Simulation summary

Crystal; Symmetry; Case; Method; Remark; Result
Hf₂SrPbO₆; P4mm, #99; -; DFT-PBE; doubtful; formation energy from the elements -2.97 eV per atom
ordered Ti₀.₅Zr₀.₅C; P4/nmm, #129; -; DFT-PBEsol; doubtful; density of electronic states g(E) within roughly 0.2 eV on either side of the Fermi level 0.150 states/eV per atom
InAlO₃; P6₃/mmc, #194; -; DFT-PBE; -; directional harmonic mean hole mass ⟨1/mh*⟩⁻¹ 1.479 mₑ
ordered Sn₀.₂₅Si₀.₇₅C; Amm2, #38; uniaxial [100] strain of -0.8%; DFT-r2SCAN; -; "directional harmonic mean hole mass ⟨1/mh*⟩⁻¹ 0.453 mₑ; E_strain 0.971 meV/atom; uniaxial tensile stress (negative in compression) -3.220 GPa"
ordered PbS₀.₂₅Se₀.₇₅; Pmm2, #25; -; rev-vdW-DF2; doubtful; directional harmonic mean hole mass ⟨1/mh*⟩⁻¹ 0.126 mₑ
Al₂BiLaO₆; R32, #155; -; DFT-PBE; -; volume per atom 11.2 Å3/atom
Ni₉B₂Si₄; I4̄2m, #121; -; DFT-PBE; -; maximum local spin moment 0.000 μB
lithium tungstate; Fd3̄m, #227; biaxially strained by -1.2% in the (001) plane; SevenNet-l3i5 (machine-learned potential); -; "E_strain 0.995 meV/atom; mean in-plane stress (negative in compression) -1.190 GPa"